trigonal Mg₂ZnO₃ [P3̄m1, #164] by rigid-ion Morse (force field) → volume 9.4 Å³ per atom
rhombohedral CaSb₂RuO₆ [R3, #146], -3% uniaxial strain along [0001] by HSE → volume 15.2 Å³ per atom
triclinic Sr₂BiSbO₂S₃ [P1, #1] by GGA-PBEsol (remark: doubtful: it relaxed to a cell whose proportions differ from the given one's by over 8%) → volume 21.7 Å³ per atom
cubic TiNi₄Au [F4̄3m, #216], at 5 GPa by r²SCAN → volume 12.0 Å³ per atom